Computed values

vdW-DF2 predicts that A15 Nb3Pt (Pm-3n) has an electronic DOS in a window of about ±0.4 eV centered on the Fermi energy of 1.131 states/eV per atom.